Compound & Space group & Case & Functional & Remark & Result \\
\hline
a single Pt adatom on monolayer WS2 under 1.5% of biaxial tension & - & - & DFT-PBEsol & the same calculation in r2SCAN+rVV10 missed its lab check on metal adatoms & atomic adsorption energy with respect to the isolated atom (negative means binding) -3.437 eV \\
gallium(III) nitride (GaN) & - & pair made of N-site P and Ga-site Li, charge +1, spin 1/2, about C1 symmetry, nucleus: Ga with 3 N at 1.88 to 1.90 Å, 2.94 Å from the atom with the most spin & DFT-HSE06 & this charge is never the stable one; the isotropic part lacks core polarization & gallium-69 hyperfine parameter along the principal axis of weakest coupling 8.10 MHz; middle principal value of A(⁶⁹Ga) by magnitude -13.2 MHz; gallium-69 hyperfine parameter along the principal axis of strongest coupling -13.3 MHz \\
Ti on Ta's site in amorphous Ni50Ta50 & - & mean over sites & DFT-r2SCAN & this method missed its lab check; a learned potential made the glass; only 2 sites gave a value; sites were chosen for an easy hop of the host's atom & ΔQ relative to Ta self-diffusion (ΔE$_m$ − E$_b$, vacancy mechanism, E$_b$ > 0 for attraction) -0.16 eV \\
aqueous oxidation of the Si-Sb bond of SiF3-SbH2 (a cluster model of antimony-doped silicon) by HO2⁻ & - & 3 extra explicit H2O, [etchant] = 1 M, multistep oxidation pathway & PBE0-D3(BJ)/SMD//B3LYP-D4 & this method missed its lab check; no saddle was found, so a constrained structure stands in for it & Gibbs free energy change at 25 °C from the separated reactants to transition state 1 (Si-O bond-forming step) 22.7 kJ/mol \\
reaction 15 NiSi2(s) + Ni(EtCp)2(g) → 16 NiSi(s) + 14 SiC(s) + 9 H2(g) & - & - & optB88-vdW//rev-vdW-DF2 & this method missed its lab check, putting depositions too far uphill & reaction energy without zero-point or thermal corrections -11.06 eV; thermodynamic driving force as ΔG of reaction at 200 °C, each gas at 1 bar -16.27 eV; thermodynamic driving force as ΔG of reaction at 300 °C, each gas at 1 bar -16.93 eV; thermodynamic driving force as ΔG of reaction at 400 °C, each gas at 1 bar -17.62 eV \\
amorphous In-Ga oxide (In:Ga = 1:5) & - & Ga atom (bonded to 4 O; to 5 O without the defect; 2.24 Å from the defect) at an O vacancy holding one H (charge -1; as H on metal; the missing O was bonded to 1 In and 2 Ga; nearest metals Ga at 1.6 Å, In at 1.7 Å, Ga at 2.2 Å, Ga at 3.3 Å and In at 3.4 Å) & DFT-r2SCAN & not checked against measurements; a learned potential made the glass; metals trap two of the electrons, and in HSE06 such forms are almost never as stable as charge +1; includes a lasting rearrangement of the glass; without the cell's charged background, about 0.2 eV higher per unit of positive charge; with the core hole its sign may differ & Ga 1s BE shift (initial state only) vs. mean Ga BE of the defect-free film 0.62 eV; ΔE$_B$(Ga 1s, initial state) with respect to the same site in the defect-free cell 0.47 eV \\
amorphous mixed oxide of indium, gallium and zinc in the atomic proportions 2:3:1 & - & Zn atom (bonded to 4 O at 1.96 to 2.02 Å), quenched sample no. 3, free of defects & LAK on r2SCAN geometries & such values missed their lab check; a learned potential made the glass & ⁶⁷Zn C_Q 20.0 MHz \\
N(CH$_3$)$_2$* on Co/Si-terminated CoSi(100) with Si* preadsorbed at 12.8 nm⁻² & - & slab area 1.17 × 10⁻¹⁴ cm² per cell & optB88-vdW//rev-vdW-DF2 & the same calculation in rev-vdW-DF2 missed its lab check on clean surfaces & E$_f$ [CH$_4$(g)/NH$_3$(g)/H$_2$(g) reference] 0.77 eV; ΔE$_{ads}$ relative to the clean surface (positive = weaker adsorption) 0.08 eV \\
P on Si's site with added H near the interface of SiO2 on Si(001) (model 3) & - & 7.7 Å into the Si from interface 1 & DFT-r2SCAN & one site in one model; the passivant doesn't stay bonded at the defect; its depth differs with its charge; not checked against measurements & binding energy E$_b$ (> 0 if bound) with respect to the H interstitial 8.3 Å deep in Si, for E$_F$ at the Si VBM -0.28 eV \\
zinc-blende GeSi & - & Ge-site W, ordered approximant, net defect charge -2 e, 1×10²⁶ defects/m³, e-ph scattering omitted & PBEsol (partly with r2SCAN force constants) + T-matrix and Boltzmann transport & the same calculation in r2SCAN missed its lab check on dopants that give free carriers; from a small supercell, whose images affect the defect strongly; the real, disordered material conducts heat much less well & average rate of phonon scattering by defects at 0.5 THz from bond-stiffness changes alone 0.032 ns⁻¹; average rate of phonon scattering by defects at 1 THz from bond-stiffness changes alone 0.53 ns⁻¹; average rate of phonon scattering by defects at 1.5 THz from bond-stiffness changes alone 3.1 ns⁻¹; average rate of phonon scattering by defects at 2 THz from bond-stiffness changes alone 36 ns⁻¹; average rate of phonon scattering by defects at 3 THz from bond-stiffness changes alone 73 ns⁻¹; average rate of phonon scattering by defects at 4 THz from bond-stiffness changes alone 60 ns⁻¹ \\
cubic boron nitride & - & pair made of a N vacancy defect and B-site Be, charge 0, atom: N with 3 B at 1.52 to 1.54 Å and 1 Be at 1.63 Å, 1.6 Å from the defect & DFT-r2SCAN & the vacancy's electrons may be shared out unevenly & QTAIM atomic charge of N in the ground state -2.26 e; N Bader charge variation ΔQ with respect to the perfect lattice -0.07 e \\
wurtzite beryllia & P6$_3$mc & H interstitial, total magnetic moment 0 μB for q = +1 and 1 μB for q = 0, metastable configuration at q = 0 & DFT-r2SCAN & one charge is never the lowest (negative U); such energies were too low in their lab check & vertical excitation energy from the defect level to the CBM, initial charge state 0 6.04 eV; vertical emission energy for radiative hole capture at charge state 0 2.52 eV \\
Rh(CH$_2$CHCH$_2$)(CO)$_2$* + O* → Rh(CO)$_2$* + CH$_2$CH(CH$_2$)O* on Rh(211) (7.5 O/nm² precoverage) & - & slab area 1.07 × 10⁻¹⁴ cm² per cell & harmonic transition-state theory on optB88-vdW//rev-vdW-DF2 & the same calculation in rev-vdW-DF2 missed its lab check on clean surfaces' barriers; the layer rearranges into a higher form than its reference, and a lower one may exist; the barrier may be too low, as DFT didn't follow the whole path; DFT didn't follow the whole path; may be too fast, as any rise to the separated fragments isn't counted & log10 of the site-normalized forward rate constant in s⁻¹ at unit coverages, 200 °C -4.9; log10 of the site-normalized forward rate constant in s⁻¹ at unit coverages, 300 °C -1.9; log10 of the site-normalized forward rate constant in s⁻¹ at unit coverages, 400 °C 0.2 \\
CoCl2 adsorbed on Si-terminated CoSi2(111) precovered with 10.8 H per nm² & - & 1.12 nm² cell & rev-vdW-DF2 & - & shortest Co–Si bond length between adsorbate and surface 2.28 Å; shortest Co_ads–Co_surf distance 2.56 Å; shortest Cl–Si bond length between adsorbate and surface 2.21 Å; adsorbate Co–Cl bond length 2.43 Å \\
Co monomer on a monolayer of Ru strained pseudomorphically to Ir(111) & - & - & transition-state theory on r2SCAN+rVV10 & not checked against measurements; the program warned about an electronic state; the added element's arrangement is assumed & rate constant k$_{hop}$(25 °C) per path, easiest direction 1.5e+08 s⁻¹; rate constant k$_{hop}$(100 °C) per path, easiest direction 1.1e+09 s⁻¹; rate constant k$_{hop}$(250 °C) per path, easiest direction 1.1e+10 s⁻¹; rate constant k$_{hop}$(400 °C) per path, easiest direction 3.9e+10 s⁻¹ \\
Cd-substituted InSb (F-43m, 1.56% Cd occupancy on the In site, 2.3×10²⁰ cm⁻³) & - & neutral dopant repeated periodically, cell clamped at the dopant-free r2SCAN+rVV10 lattice, SO coupling ignored & TASK on r2SCAN geometries & not checked against measurements & number of free holes per dopant atom 1 \\
zinc-blende GaP & F-43m & Pd on Ga's site, in its lowest form at each charge & DFT-HSE06 & the spin is unsure; not checked against measurements & defect level E(0/-1) − E$_v$, hydrostatic strain with ΔV/V₀ = -1.5% 0.813 eV; defect level E(0/-1) − E$_v$, hydrostatic strain with ΔV/V₀ = +1.5% 0.822 eV; (0/-1) transition level above the valence band maximum under -2% biaxial (001) in-plane strain, for the lowest-energy orientation 0.625 eV; (0/-1) transition level above the valence band maximum under +2% biaxial (001) in-plane strain, for the lowest-energy orientation 0.611 eV; (0/-1) charge transition level above the VBM at -1% strain under uniaxial stress along [110], most favorable defect orientation 0.734 eV; (0/-1) charge transition level above the VBM at +1% strain under uniaxial stress along [110], most favorable defect orientation 0.726 eV \\
outward H diffusion step at the Ti$_5$Si$_3$(0001) surface terminated by Si and Ti & - & θ_H = 2.1 atoms/nm², lowest minimum 2.15–4.3 Å deep → lowest subsurface minimum ≤ 2.15 Å deep, tunneling excluded & r2SCAN+rVV10 + harmonic transition-state theory on rescaled rev-vdW-DF2 geometries and vibrations & not checked against measurements; the slab may have a lower magnetic state & decimal logarithm of the rate constant k in reciprocal seconds at 200 °C 7.4; decimal logarithm of the rate constant k in reciprocal seconds at 300 °C 8.4; decimal logarithm of the rate constant k in reciprocal seconds at 400 °C 9.0 \\
GeS$_2$ in the amorphous state & - & reaction S-S + CH3OH → S-OCH3 + H-S of one molecule with one S-S bond, at one 2.05 Å bond picked as typical, with the attacked S bonded to 1 S and 1 Ge, and the leaving S to 1 S and 1 Ge at an angle of 93° to the bond, with the molecule beside it, before it reacts & r2SCAN+rVV10 & a learned potential made the glass & net Bader charge of the sulfur atom under attack -0.31 e; net Bader charge on the departing S -0.35 e; atoms-in-molecules (AIM) net charge of the molecule's oxygen -1.19 e; Bader charge on the transferred H atom 0.62 e \\
La$_2$Si$_2$O$_7$ in the amorphous state & - & one triplet O2 molecule, at the minimum-energy site of one simulation cell, centre 2.67 Å from the closest atom of the guest-free glass, closest contact O···O = 2.65 Å & r2SCAN on r2SCAN+rVV10 geometries & not checked against measurements; a learned potential made the glass; the search can miss sites where the gas takes an electron or reacts & E$_{sol}$ (vs. free gas, < 0 if bound) 0.17 eV \\
substitutionally W-doped Zn$_2$SnO$_4$ (P$_{4122}$) (6.25% of Zn sites, 1.5×10²¹ cm⁻³) & - & ordered neutral dopants, site CN = 6 (O neighbors), undoped-host lattice (r2SCAN), site sym. 2, w/o SOC & LAK on r2SCAN geometries & not checked against measurements & CBM weight on W 13 %; minority-spin CBM minus majority-spin CBM 0.124 eV \\
Na-substituted ZnTe (F-43m, 3.12% Na occupancy on the Zn site, 5.6×10²⁰ cm⁻³) & - & neutral dopant repeated periodically, cell clamped at the dopant-free r2SCAN+rVV10 lattice, SO coupling ignored & TASK on r2SCAN geometries & the same calculation in HSE06 missed its lab check & shift of the absorption edge to higher energy 0.239 eV; optical m* for p-type carriers 0.572 mₑ; bare free-carrier plasmon energy 1.16 eV \\
α-cristobalite SiO2(101) with 4.9 single silanols per nm² & - & reaction CoCp(CO)2 → Co(C5H5)(CO)* + CO (neutral ligand's displacement), 1.63 nm² cell & transition-state theory on r2SCAN+rVV10 & not checked against measurements; the products lie above the transition state & log10 of the rate constant in s⁻¹ from the adsorbed state at 300 °C -2.8; log10 of the rate constant in s⁻¹ from the adsorbed state at 400 °C -0.4 \\
m-hafnium dioxide & - & pair made of Hf-site Nb and Hf-site In, charge +1, spin 1/2, about C1 symmetry, nucleus: O with 3 Hf at 2.04 to 2.15 Å, 2.73 Å from the atom with the most spin & DFT-HSE06 & - & ¹⁷O A$_{iso}$ -9.85 MHz; uniaxial hyperfine constant b of the oxygen-17 nucleus (A∥ = a + 2b) -10.2 MHz; electric quadrupole interaction constant eQV_zz/h of O-17 -1.37 MHz; quadrupole asymmetry parameter 0.48; Voronoi spin population of the atom 0.058 electrons; spin-up minus spin-down s occupation in the atom's PAW sphere 0.002 electrons \\
H-covered Ge(001)-2×1 & - & reaction GeH3SiH3(g) + H* → GeH3* + SiH4(g) (exchange with a surface group; the two bonds swap partners) at a surface Sn atom next to Ge, slab model with a 2.56 nm² lateral cell & transition-state theory on r2SCAN+rVV10 & not checked against measurements & log10 r (r in s⁻¹ per free site), from the gas phase at 1 Torr and 300 °C -10.0; log10 r (r in s⁻¹ per free site), from the gas phase at 1 Torr and 400 °C -8.2; log10 r (r in s⁻¹ per free site), from the gas phase at 1 Torr and 500 °C -6.8; log10 of the rate constant in s⁻¹ from the adsorbed state at 300 °C -1.5; log10 of the rate constant in s⁻¹ from the adsorbed state at 400 °C 0.6; log10 of the rate constant in s⁻¹ from the adsorbed state at 500 °C 2.2 \\
diffusion of the interstitial B along the Σ3 (112)[1-10] symmetric tilt grain boundary in L12 Al3Sc & - & - & DFT-PBEsol & not checked against measurements; a path might leave an antisite behind & migration barrier E$_m$, [11$\bar{1}$] direction 1.96 eV; lowest-direction migration energy relative to bulk -0.31 eV; migration barrier in the easiest direction minus the bulk's, plus the segregation energy -1.47 eV \\
HfZrO4 & Pc & F on O's site next to interstitial H, on the O site with 1 Hf + 2 Zr neighbours at a mean 2.11 Å, net spin 1 μB at charge +1 and 0 μB at charge 0, in a metastable form at charge +1 & HISS & one charge is never the lowest (negative U); the host also self-traps holes; such values missed their lab check & vertical emission energy for radiative hole capture at charge state 0 0.72 eV; vertical photoionisation energy for hole release from charge state +1 4.61 eV \\
zircon-type ZrSiO$_4$ & - & pair made of Si-site P and O-site N, charge +1, spin 1/2, about Cs symmetry, nucleus: O with 1 P at 1.54 Å and 2 Zr at 2.20 to 2.42 Å, 2.43 Å from the atom with the most spin & PBEsol on HSE06 geometries & - & ¹⁷O A$_{iso}$ 0.97 MHz; uniaxial hyperfine constant b of the oxygen-17 nucleus (A∥ = a + 2b) -4.81 MHz; electric quadrupole interaction constant eQV_zz/h of O-17 -4.77 MHz; Voronoi spin population of the atom 0.028 electrons \\
gas-phase dissociative ionization e⁻ + MnCp(OH) → Mn(OH)⁺ + Cp + 2 e⁻ & - & - & CCSD(T)//ωB97X-D3(BJ) & not checked against measurements & thermochemical threshold at 0 K 10.92 eV \\
gaseous MoCl3(NCMe) & - & name: (acetonitrile)trichloromolybdenum & r2SCAN-D4//ωB97X-D3(BJ) & not checked against measurements & E(neutral) − E(anion) at the rearranged anion geometry 2.86 eV \\
protonolysis reaction Al(CH$_3$)$_3$(g) + CH$_3$SH(g) → Al(CH$_3$S)(CH$_3$)$_2$(g) + CH$_4$(g) & - & - & ωB97M-V//ωB97X-D3(BJ) & - & Eckart tunnelling correction κ for the highest-energy TS at 100 °C 2.3; Eckart tunnelling correction κ for the highest-energy TS at 200 °C 1.7; Eckart tunnelling correction κ for the highest-energy TS at 300 °C 1.4; Eckart tunnelling correction κ for the highest-energy TS at 400 °C 1.3 \\
initially clean α-MoO$_3$(010) surface with 3.1 O atoms per nm² each replaced by 2 Cl & - & reaction O(surface) + Cl2(g) → 2 Cl(surface) + 1/2 O2(g), periodic surface cell, 1.29 nm² in area & rev-vdW-DF2//r2SCAN+rVV10 & not checked against measurements; a rebuilt layer, which a real surface needn't reach; the slab may be too thin & ΔE$_r$ averaged over coverage from 0 to this value 0.67 eV \\